Task: estimate the PBEsol result for cubic cesium fluorosilicate (space group Fm-3m, No. 225).
Answer: lowest zone-center optical phonon frequency (negative if imaginary) 61.07 cm^-1, direction-averaged optical dielectric constant 2.055, directionally averaged long-wavelength refractive index 1.433 and Δn (n_e − n_o) 0.000
Measurements on it find a refractive index of 1.391 (cubic, at 589 nm).

Q: What does PET-OMat-S (machine-learned potential) give for orthorhombic NiW₃VSi₇ (space group Pmm2, No. 25)?
A: The lowest zone-center optical phonon frequency (negative if imaginary) is -92.23 cm^-1.

Task: estimate the LDA result for orthorhombic carbon disulphide (space group Pnma, No. 62) (at 2 GPa).
Answer: lowest zone-center optical phonon frequency (negative if imaginary) 33.09 cm^-1

Task: estimate the BEEF-vdW result for MnPtSe4 (space group C2/m) (remark: doubtful: it relaxed to a cell whose proportions differ from the given one's by over 8%).
Answer: lowest zone-center optical phonon frequency (negative if imaginary) 67.91 cm^-1

Task: estimate the PET-OMat-S (machine-learned potential) result for a two-dimensional (2D) nanosheet of chromium disulfide (remark: not the ground state).
Answer: lowest zone-center optical phonon frequency (negative if imaginary) 177.1 cm^-1

Task: estimate the LDA result for cubic PdCa₈ (space group Fm-3m, No. 225).
Answer: lowest zone-center optical phonon frequency (negative if imaginary) 65.82 cm^-1

Q: What does PET-OMat-S (machine-learned potential) give for monoclinic ordered W₀.₆Mo₀.₄N (space group Cm, No. 8)?
A: The lowest zone-center optical phonon frequency (negative if imaginary) is 110.7 cm^-1.

Q: What does MACE-MPA-0 (machine-learned potential) give for Ba2TlNbO6 (space group R-3)?
A: The lowest zone-center optical phonon frequency (negative if imaginary) is 14.04 cm^-1.